First-principles data

ordered InGa3As0.5P0.5Bi3 [Imm2]; TM (remark: doubtful: it includes the strain energy of another functional's geometry); ΔH_mix relative to InGa3AsBi3 (Amm2) and InGa3PBi3 (Amm2) 0.282 meV atom⁻¹